Task: estimate the DFT-PBEsol result for Sc5SbBi4 (Immm).
Answer: density of states within about 0.2 eV of the Fermi energy 0.204 states/eV per atom

Q: What does PET-OMat-S (machine-learned potential) give for Ni6In2SnSb (P-6m2)?
A: The bulk elastic modulus is 122 GPa.

Q: What does DFT-PBEsol give for Ca2Fe2Pb2C (C2/m)?
A: The density of states within about 0.2 eV of the Fermi energy is 0.549 states/eV per atom.

Task: estimate the HSE06+D3 result for C5H13Cl3N2Zn (P21) (at 6 GPa).
Answer: maximum first-shell N–neighbour separation r_max 1.033 Å and dilatation ΔV/V -19.47 %

Q: What does DFT-r2SCAN give for CaSnC2O6 (R-3)?
A: The directionally averaged hole effective mass (harmonic mean) is 2.579 m₀.

Q: What does DFT-PBEsol give for γ-manganese(II) sulfide (at 1.5 GPa) (remark: not the ground state)?
A: The density of states within about 0.2 eV of the Fermi energy is 0.577 states/eV per atom, the ⟨vF⟩ is 2.062 10⁵ m/s, the spin polarisation near the Fermi level is -44.01 %, the maximum local spin moment is 4.212 μB, the magnetocrystalline anisotropy energy (positive for an easy axis) is -0.011 meV/atom and the Ku is -0.084 MJ/m³.
Measurements on MnS (wurtzite, P63mc) at ambient pressure find an ordered moment of 5 μB (for Mn).

Task: estimate the r2SCAN-L result for Pd2Au5AgHg (P-1) (P-1 order with 100% unlike pairs).
Answer: density of states within about 0.4 eV of the Fermi energy 0.330 states/eV per atom

Task: estimate the DFT-HSE06 result for WMo5N3 (P3m1).
Answer: volume per atom 11.7 Å^3/atom